DFT results

When Cd<sub>2</sub>Hg<sub>3</sub>STe<sub>4</sub> [Cm] is calculated with PET-MAD-S 1.6+D3(BJ) (machine-learned potential), the energy of formation is -0.34 eV per atom.